DFT results

an O vacancy near the interface of SiO2 on GaN(1-100), 0.7 Å into the amorphous SiO2 from interface 1, at a site bonded to 1 Ga + 1 Si; TASK (remark: one site in one model; the same calculation in HSE06 missed its lab check); +1/0 CTL relative to the GaN VBM: 0.87 eV
gallium on the silicon site near the interface of Si3N4 on polar-face GaN, 5.0 Å into the amorphous Si3N4 from interface 2, the N face, (000-1), of GaN against Si3N4, at a site bonded to 4 N; r2SCAN (remark: one site in one model; the same calculation in HSE06 missed its lab check); 0/-1 CTL relative to the GaN VBM: 1.64 eV